Relaxed structures from a DFT study of O on Sb's site at the intrinsic stacking fault on (111) in InSb (F-43m)

They can include metastable forms, forms that only their symmetry keeps from distorting, and reference structures, such as a clean host or a free molecule. Many lattices were held, and may come from another functional. Learned potentials proposed many of the starting structures, and made any amorphous part.

A periodic cell with the fault and a point defect at one site (60 In, 1 O and 59 Sb atoms, charge +1), relaxed in r2SCAN:
120
Lattice="13.928 -8.0413 0 0 16.0826 0 0 0 18.9736" pbc="T T T"
In 11.607 -4.008 0.005
In 4.64 0.005 0.001
In 13.917 -0.007 0.005
In 2.324 4.017 0.001
In 6.959 4.019 0.001
In 11.604 4.032 0.006
In 9.293 8.035 0.005
In 2.332 12.057 0.005
In 6.952 12.058 0.005
Sb 6.961 -4.015 2.848
Sb 11.611 -4.021 2.847
Sb 0.032 0.02 2.761
Sb 4.641 -0.001 2.84
Sb 9.251 0.02 2.761
Sb 2.318 4.022 2.84
Sb 6.965 4.022 2.84
Sb 11.601 4.02 2.848
Sb 0.002 8.037 2.848
Sb 4.642 8.003 2.761
Sb 9.281 8.038 2.848
Sb 2.322 12.067 2.847
In 11.575 -1.322 3.743
In 11.636 6.719 3.742
In 4.642 10.687 3.742
In 9.284 -5.36 3.781
In 2.314 -1.324 3.796
In 6.969 -1.324 3.796
In 0.009 2.668 3.797
In 4.642 2.681 3.764
In 9.274 2.668 3.797
In 2.337 6.699 3.797
In 6.947 6.7 3.797
In -0.001 10.722 3.78
Sb 9.285 -5.361 6.625
Sb 11.585 -1.328 6.596
Sb 4.642 2.681 6.621
Sb 11.627 6.714 6.595
Sb -0.001 10.722 6.625
Sb 4.641 10.698 6.595
Sb 2.321 -1.308 6.654
Sb 6.962 -1.308 6.654
Sb 0.027 2.666 6.654
Sb 9.257 2.666 6.654
Sb 2.347 6.684 6.654
Sb 6.936 6.685 6.654
In 13.912 -2.671 7.535
In 9.3 5.37 7.534
In 4.642 13.385 7.534
In 11.611 -6.696 7.572
In 9.278 -2.678 7.572
In 11.601 1.345 7.572
In 2.319 9.375 7.572
In 6.965 9.376 7.572
In 0.006 13.405 7.572
In 2.37 1.369 7.672
In 6.915 1.369 7.671
In 4.642 5.305 7.672
Sb 11.611 -6.695 10.43
Sb 9.278 -2.678 10.43
Sb 13.912 -2.671 10.394
Sb 11.601 1.345 10.43
Sb 9.301 5.37 10.394
Sb 2.318 9.375 10.431
Sb 6.965 9.375 10.43
Sb 0.006 13.405 10.43
Sb 4.642 13.384 10.394
Sb 2.378 1.374 10.582
Sb 6.907 1.373 10.581
Sb 4.642 5.296 10.581
In 9.283 -5.361 11.382
In 13.919 -5.336 11.377
In 6.945 -1.361 11.377
In 11.599 -1.337 11.372
In 9.293 2.705 11.377
In 13.926 2.681 11.382
In 2.294 6.696 11.378
In 6.989 6.696 11.377
In 11.613 6.705 11.37
In 4.641 10.714 11.371
In 2.338 14.722 11.377
In 4.644 2.681 11.839
Sb 9.285 -5.361 14.24
Sb 11.582 -1.326 14.227
Sb 2.414 -1.231 14.224
Sb 6.869 -1.231 14.224
Sb 0.141 2.707 14.225
O 4.645 2.682 14.22
Sb 9.143 2.708 14.224
Sb 2.368 6.565 14.225
Sb 6.916 6.565 14.224
Sb 11.63 6.715 14.226
Sb -0.001 10.722 14.24
Sb 4.642 10.694 14.227
In 2.691 1.553 15.012
In 6.593 1.556 15.013
In 4.644 4.933 15.013
In 11.681 -6.678 15.178
In 13.904 -2.667 15.187
In 9.226 -2.627 15.177
In 11.531 1.365 15.177
In 9.308 5.375 15.187
In 2.338 9.305 15.177
In 6.947 9.306 15.177
In 4.642 13.376 15.187
In 0.056 13.455 15.178
Sb 2.409 1.392 17.897
Sb 6.871 1.392 17.897
Sb 4.641 5.256 17.898
Sb 11.613 -6.687 18.018
Sb 4.641 -2.679 18.027
Sb 9.267 -2.68 18.017
Sb 11.597 1.353 18.017
Sb 0 5.36 18.027
Sb 9.284 5.361 18.027
Sb 2.312 9.367 18.017
Sb 6.97 9.368 18.017
Sb 0.015 13.401 18.018
In 0.051 0.03 18.865
In 9.23 0.032 18.865
In 4.642 7.979 18.864

A periodic cell with the fault and a point defect at one site (60 In, 1 O and 59 Sb atoms, charge +1), relaxed in r2SCAN:
120
Lattice="13.928 -8.0413 0 0 16.0826 0 0 0 18.9736" pbc="T T T"
In 4.642 0.061 0.082
In 2.373 3.991 0.082
In 6.911 3.991 0.083
Sb 6.968 -4.023 2.827
Sb 11.603 -4.022 2.826
Sb 0.004 0.003 2.835
Sb 9.28 0.003 2.835
Sb 11.612 4.019 2.827
Sb -0.001 8.046 2.826
Sb 4.642 8.036 2.835
Sb 9.286 8.047 2.826
Sb 2.318 12.06 2.826
Sb 4.643 0.078 2.973
Sb 2.389 3.982 2.973
Sb 6.899 3.984 2.974
In 9.286 -5.359 3.794
In 13.922 -5.354 3.775
In 6.961 -1.348 3.775
In 11.604 -1.338 3.758
In 9.293 2.687 3.776
In 2.313 6.703 3.775
In 6.973 6.705 3.775
In 11.609 6.703 3.758
In 0.001 10.722 3.794
In 4.643 10.719 3.758
In 2.324 14.735 3.775
In 4.644 2.681 4.25
Sb 9.286 -5.362 6.643
Sb 11.587 -1.328 6.601
Sb 2.402 -1.223 6.611
Sb 6.884 -1.224 6.612
Sb 0.142 2.692 6.612
O 4.643 2.68 6.63
Sb 9.144 2.693 6.612
Sb 2.382 6.574 6.612
Sb 6.905 6.573 6.612
Sb 11.626 6.713 6.601
Sb -0.001 10.723 6.643
Sb 4.642 10.699 6.601
In 2.693 1.554 7.429
In 6.594 1.554 7.429
In 4.644 4.936 7.43
In 13.912 -2.67 7.549
In 4.643 13.384 7.548
In 11.685 -6.69 7.577
In 9.238 -2.62 7.577
In 11.529 1.352 7.577
In 9.302 5.371 7.551
In 2.35 9.311 7.577
In 6.935 9.31 7.576
In 0.049 13.465 7.577
Sb 2.411 1.393 10.323
Sb 6.87 1.393 10.324
Sb 4.641 5.254 10.325
Sb 11.627 -6.697 10.427
Sb 9.27 -2.664 10.427
Sb 13.91 -2.671 10.401
Sb 11.584 1.344 10.427
Sb 9.301 5.371 10.402
Sb 2.327 9.361 10.427
Sb 6.955 9.361 10.427
Sb 0.013 13.419 10.427
Sb 4.642 13.382 10.4
In 2.347 -1.304 11.32
In 6.935 -1.304 11.32
In 0.043 2.686 11.32
In 9.238 2.685 11.321
In 2.337 6.659 11.32
In 6.944 6.659 11.321
In 11.599 -1.338 11.393
In 13.926 2.68 11.36
In 11.611 6.704 11.393
In 4.641 10.715 11.393
In 9.283 10.721 11.36
In 4.64 2.679 11.503
Sb 9.285 -5.36 14.215
Sb 11.632 -1.354 14.248
Sb 2.321 -1.318 14.195
Sb 6.963 -1.318 14.195
Sb 0.019 2.67 14.196
Sb 9.265 2.67 14.196
Sb 2.34 6.69 14.196
Sb 6.945 6.69 14.196
Sb 11.58 6.687 14.249
Sb 0 10.722 14.215
Sb 4.642 10.752 14.248
Sb 4.642 2.681 14.324
In 11.613 -6.7 15.153
In 9.282 -2.674 15.153
In 4.642 -2.635 15.194
In 2.309 1.334 15.209
In 6.976 1.334 15.21
In 11.6 1.341 15.154
In 0.039 5.339 15.194
In 9.246 5.339 15.195
In 4.642 5.375 15.21
In 2.325 9.376 15.153
In 6.961 9.376 15.154
In 0.004 13.408 15.153
Sb 9.288 -2.679 18.003
Sb 11.607 1.337 18.003
Sb 13.924 5.362 18.003
Sb 2.323 9.384 18.003
Sb 6.961 9.385 18.003
Sb 11.605 9.378 18.003
Sb 4.642 -2.631 18.063
Sb 2.313 1.336 18.057
Sb 6.971 1.336 18.058
Sb 0.042 5.336 18.063
Sb 9.242 5.337 18.064
Sb 4.642 5.37 18.058
In 6.966 -4.014 18.952
In 11.61 -4.025 18.951
In 9.3 -0.008 18.972
In 11.603 4.015 18.952
In 0.006 8.041 18.952
In 9.278 8.041 18.952
In 13.912 8.033 18.971
In 4.643 8.059 18.972
In 2.318 12.068 18.951

A periodic cell with the fault and a point defect at one site (60 In, 1 O and 59 Sb atoms, charge +1), relaxed in r2SCAN:
120
Lattice="13.928 -8.0413 0 0 16.0826 0 0 0 18.9736" pbc="T T T"
Sb 0.086 0.05 2.715
Sb 4.552 0.051 2.716
Sb 2.32 3.917 2.714
Sb 11.607 -4.022 2.825
Sb 9.274 0.012 2.833
Sb 13.922 -0.016 2.833
Sb 6.962 4.02 2.826
Sb 11.622 4.022 2.833
Sb 4.647 8.025 2.833
Sb 9.294 8.055 2.833
Sb 2.32 12.063 2.825
Sb 6.946 12.065 2.833
In 6.91 -1.309 3.695
In 2.321 6.638 3.694
In 11.657 6.731 3.695
In 9.287 -5.346 3.785
In 2.319 -1.339 3.781
In 11.596 -1.349 3.784
In 0 2.679 3.781
In 4.64 2.68 3.782
In 9.282 2.693 3.785
In 6.973 6.692 3.785
In 0.013 10.716 3.785
In 4.629 10.717 3.784
Sb 9.287 -5.359 6.628
Sb 13.925 -5.361 6.621
Sb 6.924 -1.318 6.572
Sb 11.606 -1.345 6.628
Sb 4.643 2.681 6.622
Sb 9.282 2.682 6.629
Sb 2.321 6.655 6.572
Sb 6.964 6.697 6.629
Sb 11.645 6.723 6.572
Sb 0.003 10.722 6.629
Sb 4.638 10.723 6.628
Sb 2.32 14.74 6.621
In 9.256 -2.663 7.539
In 9.314 5.377 7.539
In 2.321 9.347 7.539
In 11.614 -6.698 7.592
In 4.634 -2.675 7.592
In 2.32 1.34 7.553
In 6.955 1.344 7.593
In 11.606 1.339 7.567
In 0.001 5.351 7.592
In 4.641 5.351 7.593
In 6.963 9.382 7.567
In 0.007 13.407 7.592
Sb 9.272 -2.673 10.402
Sb 2.321 1.34 10.416
Sb 11.606 1.339 10.422
Sb 9.297 5.367 10.402
Sb 2.321 9.366 10.403
Sb 6.963 9.381 10.422
Sb 11.63 -6.691 10.46
Sb 4.62 -2.665 10.461
Sb 6.939 1.351 10.461
Sb 0.002 5.334 10.461
Sb 4.639 5.334 10.461
Sb 0.021 13.417 10.461
In 9.285 -5.355 11.365
In 6.961 -1.34 11.384
In 11.6 -1.345 11.365
In 9.284 2.686 11.365
In 2.32 6.699 11.385
In 6.968 6.697 11.366
In 11.606 6.701 11.384
In 0.005 10.718 11.365
In 4.635 10.719 11.366
In 2.32 -1.288 11.461
In 0.044 2.653 11.46
In 4.595 2.653 11.462
Sb 9.282 -5.354 14.227
Sb 6.955 -1.335 14.238
Sb 11.6 -1.34 14.227
Sb 9.288 2.687 14.227
Sb 2.321 6.692 14.238
Sb 6.97 6.702 14.227
Sb 11.614 6.706 14.238
Sb 0.004 10.717 14.227
Sb 4.638 10.718 14.227
Sb 2.321 -1.264 14.368
Sb 0.064 2.644 14.366
Sb 4.578 2.644 14.369
In 11.599 -6.692 15.176
In 9.278 -2.675 15.173
In 13.916 -2.678 15.177
In 6.972 1.349 15.177
In 11.607 1.341 15.18
In 4.654 5.364 15.178
In 9.293 5.366 15.172
In 2.322 9.373 15.173
In 6.964 9.383 15.18
In 0.004 13.392 15.176
In 4.639 13.393 15.177
In 2.32 1.342 15.636
Sb 11.742 -6.686 18.012
Sb 9.263 -2.668 18.016
Sb 4.559 -2.567 18.013
O 2.312 1.342 18.011
Sb 11.606 1.341 18.029
Sb 6.824 1.357 18.013
Sb 0.055 5.234 18.013
Sb 4.585 5.232 18.013
Sb 9.305 5.374 18.016
Sb 2.32 9.357 18.016
Sb 6.963 9.381 18.029
Sb 0.08 13.515 18.013
In 0.363 0.213 18.811
In 4.274 0.214 18.811
In 2.319 3.594 18.809
In 6.91 -3.967 18.97
In 11.591 -4.011 18.958
In 9.211 0.02 18.97
In 6.978 4.03 18.959
In 11.659 4.075 18.971
In 0.019 7.969 18.97
In 4.622 7.968 18.969
In 9.357 8.061 18.971
In 2.32 12.045 18.958

A periodic cell with the fault and a point defect at one site (60 In, 1 O and 59 Sb atoms, charge +1), relaxed in r2SCAN:
120
Lattice="13.928 -8.0413 0 0 16.0826 0 0 0 18.9736" pbc="T T T"
In 13.916 0.025 0.004
In 2.315 4.031 0.021
In 6.938 4.003 0.017
In 9.259 8.041 0.004
In 13.917 8.043 0.021
In 2.324 12.095 0.018
In 11.623 -4.029 0.073
Sb 4.651 -0.004 2.843
Sb 9.295 0 2.8
Sb 11.62 4.031 2.806
Sb 4.641 8.025 2.806
Sb 9.277 8.034 2.842
Sb 0.003 8.053 2.842
Sb 6.969 12.055 2.8
Sb 11.666 -4.054 2.929
Sb 0.011 0.002 2.873
Sb 2.326 4.011 2.873
Sb 6.94 3.995 2.87
Sb 2.332 12.097 2.871
In 6.984 -1.351 3.745
In 9.303 2.679 3.749
In 4.654 10.709 3.749
In 9.287 -5.363 3.771
In 11.611 -1.339 3.771
In 2.323 6.704 3.777
In 6.954 6.689 3.777
In 11.606 6.699 3.778
In 0.006 10.738 3.777
In 2.338 -1.301 3.85
In 0.074 2.639 3.934
In 4.618 2.648 3.85
Sb 9.303 -5.37 6.619
Sb 6.993 -1.356 6.583
Sb 11.623 -1.35 6.62
Sb 9.339 2.669 6.595
Sb 2.32 6.696 6.621
Sb 6.967 6.681 6.624
Sb 11.611 6.705 6.621
Sb 0.02 10.73 6.625
Sb 4.679 10.682 6.596
Sb 2.356 -1.347 6.727
Sb 4.667 2.654 6.728
Sb 0.19 2.572 6.837
In 11.649 -6.683 7.537
In 7.036 1.316 7.539
In 0.006 5.317 7.536
In 4.7 13.353 7.539
In 9.301 -2.689 7.558
In 11.644 1.33 7.58
In 9.296 5.345 7.554
In 4.638 5.369 7.585
In 13.919 5.362 7.585
In 2.341 9.381 7.556
In 6.992 9.356 7.58
In 2.548 1.21 8.024
O 2.9 1.006 10.204
Sb 4.693 -2.653 10.385
Sb 9.332 -2.707 10.414
Sb 6.964 1.283 10.386
Sb 11.616 1.432 10.435
Sb 4.543 5.178 10.426
Sb 9.279 5.374 10.41
Sb 0.006 5.455 10.401
Sb 6.891 9.328 10.436
Sb 11.53 9.329 10.401
Sb 2.307 9.381 10.411
Sb 0.109 13.581 10.425
In 2.507 -0.971 11.127
In 4.417 2.337 11.128
In 7.026 -1.377 11.371
In 11.593 -1.261 11.394
In 9.238 2.709 11.385
In 6.891 6.599 11.374
In 2.353 6.709 11.425
In 11.615 6.669 11.425
In 4.594 10.747 11.385
In 9.211 10.694 11.393
In 0.052 10.837 11.373
In 13.434 -5.076 11.574
Sb 2.322 -1.237 14.047
Sb 4.554 2.63 14.048
Sb 6.978 -1.347 14.222
Sb 11.589 -1.311 14.245
Sb 9.24 2.69 14.232
Sb 13.917 2.721 14.224
Sb 6.924 6.692 14.224
Sb 9.253 10.724 14.244
Sb 4.614 10.759 14.232
Sb 13.901 -5.343 14.327
Sb 2.304 6.73 14.267
Sb 11.575 6.704 14.267
In 4.602 -2.617 15.116
In 6.891 1.347 15.115
In 4.61 5.304 15.117
In 0.035 13.462 15.117
In 9.288 -2.681 15.21
In 13.905 -2.63 15.222
In 2.34 1.33 15.218
In 11.585 1.379 15.172
In 9.242 5.359 15.199
In 2.302 9.424 15.199
In 6.921 9.383 15.172
In 11.554 9.38 15.222
Sb 4.621 -2.656 17.977
Sb 6.932 1.348 17.976
Sb 2.3 1.353 18.049
Sb 11.599 1.361 18.011
Sb 4.631 5.327 17.981
Sb 9.257 5.358 18.041
Sb 2.31 9.408 18.041
Sb 6.943 9.379 18.011
Sb 0.024 13.43 17.981
Sb 9.304 -2.69 18.052
Sb 13.917 -2.666 18.063
Sb 11.59 9.385 18.063
In 9.267 0.014 18.928
In 11.619 4.049 18.932
In 4.626 8.018 18.932
In 6.943 12.072 18.928
In 4.633 0.007 18.969

A periodic cell with the fault and a point defect at one site (60 In, 1 O and 59 Sb atoms, charge +1), relaxed in r2SCAN:
120
Lattice="13.928 -8.0413 0 0 16.0826 0 0 0 18.9736" pbc="T T T"
In 6.957 -3.987 0.011
In 11.595 -3.999 0.011
In 4.641 0.028 0.001
In 13.913 0.022 0.009
In 11.616 4.042 0.011
In 4.642 8.105 0.017
In 9.298 8.063 0.009
In 2.327 12.095 0.011
Sb 11.608 -4.017 2.849
Sb 0.032 0.032 2.756
Sb 4.641 0.003 2.838
Sb 9.251 0.033 2.756
Sb 2.322 4.018 2.823
Sb 6.961 4.018 2.823
Sb 11.603 4.023 2.849
Sb 6.966 -4.003 2.85
Sb 0.003 8.038 2.85
Sb 4.641 8.05 2.853
Sb 9.28 8.038 2.85
Sb 2.317 12.08 2.85
In 11.57 -1.317 3.737
In 11.64 6.724 3.737
In 9.284 -5.36 3.781
In 2.311 -1.316 3.788
In 6.973 -1.316 3.788
In 0.009 2.678 3.795
In 4.642 2.682 3.77
In 9.274 2.678 3.795
In 2.332 6.689 3.804
In 6.952 6.689 3.804
In 0.001 10.723 3.781
In 4.642 10.737 3.781
Sb 2.317 -1.326 6.639
Sb 6.966 -1.326 6.639
Sb 11.591 -1.337 6.59
Sb 0.024 2.667 6.648
Sb 4.641 2.673 6.625
Sb 9.259 2.666 6.648
Sb 13.924 2.666 6.622
Sb 11.62 6.704 6.59
Sb 4.642 10.705 6.619
Sb 9.287 10.708 6.622
Sb 2.355 6.667 6.667
Sb 6.928 6.667 6.666
In 13.916 -2.676 7.549
In 9.296 5.365 7.548
In 4.642 13.389 7.54
In 11.617 -6.708 7.567
In 9.285 -2.691 7.557
In 2.358 1.345 7.641
In 6.925 1.346 7.64
In 11.596 1.333 7.567
In 2.319 9.366 7.566
In 6.966 9.366 7.565
In -0.001 13.391 7.556
In 4.642 5.286 7.721
Sb 9.299 -2.728 10.411
Sb 11.592 1.317 10.425
Sb 13.911 5.313 10.41
Sb -0.001 5.358 10.411
Sb 9.285 5.357 10.41
Sb 2.331 9.355 10.423
Sb 6.953 9.354 10.423
Sb 11.619 9.358 10.425
Sb 4.641 13.374 10.391
Sb 2.33 1.307 10.53
Sb 6.953 1.308 10.53
Sb 4.641 5.149 10.638
In 2.347 6.669 11.344
In 6.935 6.668 11.343
In 13.917 -5.353 11.382
In 6.974 -1.412 11.352
In 11.599 -1.362 11.372
In 13.921 2.639 11.371
In 9.293 2.688 11.382
In 11.611 6.679 11.371
In 4.641 10.709 11.37
In 9.289 10.68 11.371
In 2.307 14.671 11.352
In 4.641 2.425 11.815
O 4.641 2.018 13.996
Sb 9.36 -5.326 14.228
Sb 2.371 -1.361 14.198
Sb 6.912 -1.36 14.198
Sb 11.608 -1.328 14.227
Sb 0.2 2.664 14.224
Sb 9.082 2.664 14.224
Sb 13.851 2.716 14.228
Sb 2.23 6.742 14.207
Sb 7.053 6.74 14.207
Sb 11.602 6.713 14.226
Sb 4.642 10.676 14.229
In 2.734 1.373 14.93
In 6.547 1.376 14.93
In 11.718 -6.682 15.174
In 13.897 -2.718 15.21
In 9.278 -2.635 15.185
In 11.494 1.36 15.173
In 9.314 5.323 15.21
In 2.261 9.435 15.196
In 7.023 9.433 15.195
In 4.642 13.34 15.182
In 0.005 13.448 15.186
In 4.642 5.916 15.352
Sb 2.427 1.393 17.84
Sb 6.855 1.393 17.839
Sb 11.622 -6.672 18.014
Sb 4.641 -2.658 18.024
Sb 9.274 -2.653 18.023
Sb 13.914 -2.659 18.04
Sb 11.588 1.369 18.014
Sb 9.297 5.382 18.04
Sb 2.304 9.411 18.036
Sb 6.979 9.412 18.035
Sb 0.009 13.429 18.023
Sb 4.641 5.384 18.094
In 0.072 0.062 18.861
In 9.209 0.063 18.861
In 2.293 4.008 18.951
In 6.991 4.008 18.95

A periodic cell with the fault and a point defect at one site (60 In, 1 O and 59 Sb atoms, charge +1), relaxed in r2SCAN:
120
Lattice="13.928 -8.0413 0 0 16.0826 0 0 0 18.9736" pbc="T T T"
In 4.664 -0.012 0.001
In 2.321 4.046 0.001
In 13.906 8.029 0.001
Sb 11.594 -4.014 2.818
Sb 4.657 -0.009 2.838
Sb 9.296 -0.005 2.811
Sb 13.926 0.013 2.811
Sb 2.321 4.038 2.838
Sb 6.975 4.028 2.818
Sb 11.596 4.013 2.811
Sb 9.273 8.037 2.811
Sb 13.912 8.033 2.838
Sb 4.643 8.054 2.811
Sb 2.321 12.048 2.818
Sb 6.973 12.055 2.811
In 13.918 -5.355 3.731
In 4.652 2.686 3.73
In 2.321 14.732 3.731
In 6.984 -1.352 3.756
In 11.62 -1.335 3.774
In 9.282 2.666 3.774
In 13.916 2.691 3.774
In 2.321 6.725 3.756
In 6.949 6.706 3.774
In 11.586 6.69 3.756
In 4.653 10.732 3.774
In 9.288 10.707 3.774
Sb 13.856 -5.319 6.6
Sb 6.994 -1.358 6.599
Sb 11.624 -1.339 6.625
Sb 4.712 2.722 6.599
Sb 9.276 2.664 6.625
Sb 13.917 2.696 6.625
Sb 2.32 6.737 6.599
Sb 6.944 6.703 6.625
Sb 11.575 6.683 6.598
Sb 4.652 10.737 6.625
Sb 9.293 10.705 6.625
Sb 2.32 14.66 6.6
In 2.321 1.34 7.03
In 4.691 -2.67 7.595
In 9.312 -2.695 7.565
In 6.979 1.293 7.595
In 11.606 1.341 7.588
In 9.258 5.346 7.564
In 0.033 5.399 7.595
In 4.608 5.398 7.595
In 13.878 5.372 7.595
In 11.591 9.334 7.595
In 2.321 9.413 7.565
In 6.964 9.382 7.588
Sb 11.802 -6.71 10.44
Sb 9.315 -2.698 10.413
Sb 4.553 -2.508 10.44
Sb 6.767 1.332 10.44
Sb 11.605 1.341 10.443
Sb 0.104 5.197 10.44
Sb 4.537 5.196 10.44
Sb 9.255 5.344 10.413
Sb 2.321 9.417 10.413
Sb 6.964 9.381 10.443
Sb 0.089 13.576 10.44
O 2.319 1.338 11.022
In 9.384 -5.393 11.36
In 6.983 -1.352 11.354
In 11.682 -1.409 11.36
In 2.321 -0.857 11.395
In 0.419 2.438 11.394
In 4.22 2.438 11.393
In 9.184 2.649 11.361
In 6.886 6.63 11.361
In 2.32 6.725 11.354
In 11.585 6.689 11.355
In 0.021 10.823 11.36
In 4.62 10.822 11.36
Sb 9.305 -5.37 14.212
Sb 6.983 -1.351 14.209
Sb 11.625 -1.351 14.212
Sb 2.321 -1.269 14.236
Sb 0.061 2.646 14.235
Sb 4.581 2.646 14.234
Sb 9.266 2.67 14.212
Sb 2.321 6.724 14.209
Sb 6.945 6.69 14.212
Sb 11.587 6.69 14.209
Sb 0.001 10.745 14.212
Sb 4.643 10.744 14.212
In 4.647 -2.658 15.147
In 6.947 1.327 15.147
In 11.607 1.342 15.139
In 0.021 5.354 15.147
In 4.622 5.354 15.147
In 13.924 5.384 15.148
In 6.965 9.383 15.139
In 11.624 9.368 15.147
In 9.303 -2.689 15.16
In 9.268 5.351 15.16
In 2.322 9.403 15.16
In 2.322 1.341 15.325
Sb 11.611 -6.7 17.998
Sb 4.639 -2.677 17.997
Sb 9.288 -2.682 18.003
Sb 6.959 1.342 17.997
Sb 11.606 1.34 17.986
Sb 0.001 5.357 17.997
Sb 4.641 5.357 17.997
Sb 9.282 5.359 18.004
Sb 2.321 9.385 18.003
Sb 6.963 9.382 17.986
Sb 0.002 13.405 17.998
Sb 2.321 1.34 18.131
In 11.609 -4.022 18.946
In 9.287 0.003 18.937
In 13.925 0.002 18.937
In 6.961 4.02 18.946
In 11.607 4.018 18.938
In 4.645 8.043 18.937
In 9.282 8.044 18.937
In 2.321 12.065 18.946
In 6.963 12.059 18.937

A periodic cell with the fault and a point defect at one site (60 In, 1 O and 59 Sb atoms, charge +1), relaxed in r2SCAN:
120
Lattice="13.928 -8.0413 0 0 16.0826 0 0 0 18.9736" pbc="T T T"
In 11.634 -4.042 0.012
In 4.654 -0.002 0.016
In 2.328 4.027 0.016
In 2.319 12.091 0.011
In 6.948 4.008 0.067
Sb 6.951 -4.014 2.8
Sb 9.293 -0.012 2.836
Sb 11.601 4.009 2.795
Sb 0.002 8.021 2.799
Sb 4.64 8.048 2.836
Sb 9.275 8.037 2.795
Sb 13.919 8.033 2.837
Sb 11.631 -4.051 2.866
Sb 4.632 -0.003 2.867
Sb 2.316 4.008 2.868
Sb 6.905 3.982 2.923
Sb 2.311 12.093 2.864
In 13.918 2.663 3.743
In 11.586 6.685 3.74
In 9.269 10.716 3.744
In 11.617 -1.356 3.77
In 2.305 -1.305 3.843
In 6.965 -1.347 3.772
In 0.026 2.643 3.845
In 9.284 2.673 3.766
In 2.319 6.701 3.772
In 6.96 6.698 3.766
In 4.637 10.733 3.77
In 4.57 2.635 3.927
Sb 11.603 -1.365 6.618
Sb 6.96 -1.341 6.616
Sb 13.891 2.636 6.59
Sb 9.268 2.667 6.615
Sb 2.322 6.691 6.615
Sb 6.948 6.686 6.614
Sb 11.578 6.68 6.578
Sb 4.623 10.724 6.618
Sb 9.232 10.705 6.591
Sb 13.906 -5.393 6.723
Sb 2.287 14.732 6.721
Sb 4.457 2.568 6.83
In 9.276 -2.701 7.549
In 6.924 1.353 7.532
In 4.637 5.313 7.532
In 13.872 5.308 7.533
In 2.302 9.376 7.549
In 11.537 9.353 7.533
In 4.652 -2.685 7.577
In 11.58 1.309 7.573
In 9.27 5.347 7.552
In 0.005 5.364 7.578
In 6.927 9.367 7.574
In 2.101 1.207 8.019
O 1.751 1.008 10.199
Sb 9.293 -2.672 10.405
Sb 4.536 -2.507 10.418
Sb 7.038 1.285 10.397
Sb 11.68 1.283 10.43
Sb 0.1 5.175 10.419
Sb 9.241 5.33 10.409
Sb 4.636 5.448 10.397
Sb 13.881 5.39 10.38
Sb 11.611 9.321 10.38
Sb 2.335 9.378 10.405
Sb 6.955 9.467 10.43
In 2.142 -0.972 11.121
In 0.231 2.335 11.124
In 9.334 -5.337 11.379
In 6.956 -1.376 11.417
In 11.68 -1.446 11.368
In 9.358 2.649 11.389
In 2.29 6.707 11.416
In 11.545 6.661 11.366
In 6.978 6.773 11.388
In 0.047 10.747 11.378
In 4.592 10.832 11.367
In 5.12 2.954 11.563
Sb 2.322 -1.239 14.041
Sb 0.09 2.626 14.043
Sb 9.332 -5.356 14.227
Sb 11.647 -1.353 14.219
Sb 9.319 2.678 14.239
Sb 6.982 6.726 14.239
Sb 11.594 6.69 14.218
Sb 0.031 10.755 14.226
Sb 4.655 10.758 14.218
Sb 6.997 -1.342 14.26
Sb 4.671 2.693 14.32
Sb 2.34 6.725 14.259
In 11.683 -6.699 15.11
In 4.61 -2.625 15.111
In 0.034 5.3 15.111
In 0.043 13.462 15.109
In 9.332 -2.686 15.193
In 2.305 1.327 15.215
In 7.018 1.333 15.215
In 11.652 1.338 15.166
In 4.666 5.406 15.215
In 9.284 5.356 15.205
In 2.342 9.419 15.192
In 6.987 9.417 15.166
Sb 11.638 -6.697 17.972
Sb 4.619 -2.656 17.975
Sb 9.313 -2.687 18.036
Sb 2.342 1.349 18.045
Sb 11.627 1.334 18.006
Sb 0.012 5.323 17.976
Sb 9.267 5.347 18.047
Sb 2.333 9.404 18.035
Sb 6.972 9.398 18.006
Sb 0.022 13.423 17.97
Sb 6.981 1.34 18.057
Sb 4.653 5.371 18.057
In 6.951 -3.997 18.926
In 11.628 4.026 18.923
In 0.018 8.014 18.925
In 9.304 8.052 18.924
In 0.01 0.002 18.962
In 9.312 -0.005 18.971
In 4.655 8.062 18.971
